Computed values

- hexagonal MgIn<sub>2</sub>GeO<sub>6</sub> (No. 187): MACE-MPA-0 (machine-learned potential) C<sub>44</sub> 70.27 GPa, VRH Poisson's ratio 0.346, longitudinal sound velocity v<sub>l</sub> (polycrystalline) 5.965 km s⁻¹, polycrystalline transverse sound velocity 2.897 km s⁻¹, Debye temperature from elastic wave velocities 419.6 K
- cubic cadmium(II) telluride: DFT-LDA (remark: doubtful: it includes the strain energy of another functional's geometry) energy relative to wurtzite -3.91 meV/atom
- cubic PbTiO3 (Pm-3m): DFT-LDA formation energy -2.6 eV per atom; vs observed: PbTiO3 (macedonite, P4mm): formation enthalpy = -1198.7 kJ/mol (298.15 K)
- tetragonal hafnium zirconate (No. 115): GGA-PBEsol C<sub>33</sub> 325.2 GPa, C<sub>44</sub> 29.50 GPa, VRH Poisson's ratio 0.332